DFT results

We ran optPBE-vdW on yttrium gallium copper telluride (YGaCu2Te4) [P2/m, No. 10] and found that its enthalpy of formation is -0.46 eV atom⁻¹. When Be5CdS4Te2 [P3m1, No. 156] is calculated with r²SCANh, the calculated minimum direct band gap is 2.147 eV. We ran r²SCAN on cesium rubidium calcium arsenide (CsRbCa2As2) [P4mm, No. 99] and found that its enthalpy of formation is -1.05 eV atom⁻¹. We ran optB88-vdW on SrAuIn2Ge [I4mm] and found that its calculated E_gap is 0.00 eV. When magnesium indium gallium sulfide (MgInGa4S8) [F-43m, No. 216] ([111] axis strained uniaxially by -1%) is calculated with CHGNet 0.3.0 (machine-learned potential), the E(ε) − E(0) is 0.298 meV/atom and the tension-positive uniaxial stress is -0.477 GPa. When ordered Mg0.5Zn0.5Te [P-4m2, No. 115] (-1.5% (001) biaxial strain) is calculated with r²SCAN, the cell volume per atom is 30.7 Å3/atom. When RuRhInSn [F-43m] is calculated with rev-vdW-DF2, the DOS within ~0.2 eV of E_F is 0.564 states/eV per atom, the average electron speed at the Fermi level is 3.472 10⁵ m/s, the G_VRH is 50.84 GPa, the Hill Young's modulus E_H is 138.7 GPa, the elastic constant C11 is 220.7 GPa and the elastic constant C12 is 144.3 GPa. When Hg2SiGeP4 [I-4, No. 82] is calculated with OFR2, the hole conductivity effective mass (directional harmonic mean) is 0.155 m_e. We ran HSE06 on intermetallic RuAg3 [P-6m2, No. 187] (keeping the RuRh3 lattice) (remark: doubtful) and found that its net spin moment is 0.29 μB/atom. When intermetallic Mo6PtGa [Pm-3, No. 200] is calculated with OFR2, the cell volume per atom is 15.1 Å3/atom. When titanium tin sulfide (TiSnS4) [P3m1, No. 156] (-1% (0001) biaxial strain) is calculated with r²SCAN+rVV10, the E(ε) − E(0) is 2.369 meV/atom and the mean biaxial stress (tension positive) is -1.800 GPa. When intermetallic TiRuAl4 [Amm2, No. 38] is calculated with HSE06, the calculated E_gap is 0.00 eV. We ran r²SCAN on AlSbO4 (aluminum antimonate) [P2_1/c, No. 14] and found that its enthalpy of formation is -2.30 eV atom⁻¹. When intermetallic SrNiZnGa [R3m, No. 160] is calculated with GGA-PBEsol, the Debye temperature from elastic constants is 257.2 K. We ran GGA-PBEsol on IrAsSe [P2_13, No. 198] and found that its calculated E_gap is 1.22 eV. As measured, unstrained MnO (Fm-3m) has a band gap of 3.7 eV. When MnO (manganese(II) oxide) [Cmc2_1, No. 36] (-3% (001) biaxial strain) is calculated with r²SCAN0, the calculated E_gap is 3.03 eV. When lithium silver gold fluoride (Li3Ag2AuF6) [C2/m, No. 12] is calculated with GGA-PBEsol, the lowest zone-center optical phonon frequency (negative if imaginary) is 77.93 cm⁻¹, the average ε_∞ is 4.570 and the n_∞ (orientational average) is 2.138. When ordered HgS0.25Se0.75 [R-3m, No. 166] is calculated with GGA-PBEsol, the enthalpy of formation is -0.10 eV atom⁻¹. We ran HSE06 on intermetallic Ti2CoAl3 [R-3m, No. 166] (at 4 gigapascals) and found that its DOS within ~0.2 eV of E_F is 0.512 states/eV per atom. We ran EAM (force field) on Co4Ni6CuAg [I4/mmm] and found that its aggregate shear-wave velocity V_S is 2.495 km/s and its Debye temperature from elastic constants is 366.7 K. When ScTe (scandium monotelluride) [P4/nmm, No. 129] is calculated with GGA-PBEsol, the intrinsic resistivity at 300 K is 37.3 μΩ-cm. When Zn4Cd2Se4STe [P1, No. 1] is calculated with GGA-PBEsol, the frequency of the highest optical mode at Γ in the computed cell is 304.0 cm⁻¹. We ran r²SCAN-L on In4SiGeS2Te4 [Amm2] (remark: doubtful: it includes the strain energy of another functional's geometry) and found that its enthalpy of formation is -0.21 eV atom⁻¹. When ordered SrTe0.25Se0.75 [Pmmm, No. 47] is calculated with GGA-PBEsol, the bulk modulus B_0 is 42 GPa.